When SnO (P4/nmm) is measured, the electron affinity is 3.8 eV (printed film about 4 nm thick, UPS). With vdW-DF, we obtain for a nanosheet of romarchite (SnO) (1 layer) an EA of 2.07 eV.